First-principles data

r2SCAN + T-matrix and Boltzmann transport run on B3 aluminum arsenide, Sb_Al, neutral charge state, defect density 1×10²⁰ cm⁻³ (remark: this method missed its lab check) finished: average rate of phonon scattering by defects at 0.5 THz = 0.31 ns⁻¹, average rate of phonon scattering by defects at 1 THz = 12 ns⁻¹, average rate of phonon scattering by defects at 1.5 THz = 410 ns⁻¹, average rate of phonon scattering by defects at 2 THz = 100 ns⁻¹, average rate of phonon scattering by defects at 3 THz = 80 ns⁻¹, average rate of phonon scattering by defects at 4 THz = 65 ns⁻¹
HISS run on m-hafnia, B_Hf, total spin moment of 1 μB in the 0 charge state and 0 μB in the -1 charge state (remark: it has rearranged away from the named sites; the host also self-traps holes; such values missed their lab check) finished: vertical optical ionization energy, hole to the valence band, initial charge state 0 = 2.93 eV
rev-vdW-DF2 run on XeF2 adsorbed on Ir(111), with a quarter layer of O in fcc hollows (2×2), coverage 0.98 per nm², reacted: split into Xe (on Ir) and 2 × F (on Ir), 2 Xe-F bonds opened (remark: not checked against measurements; other products may be lower) finished: reactive adsorption energy from the gas (negative if exothermic) = -3.90 eV
rev-vdW-DF2 on r2SCAN+rVV10 geometries run on one Ag atom on free-standing graphene with a single C vacancy, at 4% biaxial tension (remark: not checked against measurements; leaving the opening costs more) finished: through-sheet diffusion barrier from where the atom lands = 1.63 eV
LAK on r2SCAN geometries run on non-crystalline In-Ga oxide of metal composition In:Ga = 1:1, O atom (bonded to 2 In and 2 Ga at 1.92 to 2.28 Å), sample 1, generated by quenching, no defect introduced (remark: such values missed their lab check; a learned potential made the glass) finished: ¹⁷O NMR quadrupolar coupling parameter C_Q = -2.54 MHz
rev-vdW-DF2 run on reaction MoO(EtCp)* → MoO* + (EtCp)* on Mo(110) (remark: the saddle has no imaginary mode on a rigid slab) finished: Mo–C distance in the transition state, breaking bond = 2.86 angstrom, net QTAIM charge on the adsorbate in the transition state = -1.82 e, ZPE difference between transition state and initial state = -0.05 eV
HSE06 hybrid DFT run on wurtzite GaN (space group P63mc), interstitial N, charge +2, spin 1/2, about C1 symmetry, nucleus: Ga with 4 N at 1.88 to 2.05 Å, 2.7 Å from the atom with the most spin (remark: the isotropic part lacks core polarization) finished: ⁶⁹Ga principal hyperfine coupling constant (smallest in magnitude) = 42.2 MHz, gallium-69 hyperfine parameter along the principal axis of second-strongest coupling = 42.5 MHz, principal value of A(⁶⁹Ga) with the greatest magnitude = 102 MHz
RPBE run on C54 TiSi2(001) / about 5 Å of melt-quenched TiN / C54 TiSi2(001) junction, the lowest in energy of 3 small samples, listed from the bottom up, close-packed rows parallel, with a the shortest axis and c the longest (remark: the same calculation in r2SCAN missed its lab check; a learned potential made the glass; the film has reacted with the leads) finished: minimum rigid work of separation over all cuts = 3.20 J/m2, rigid work of separation (between the lower TiSi2 and the TiN) = 3.21 J/m², rigid work of separation (between the TiN and the upper TiSi2) = 3.38 J/m²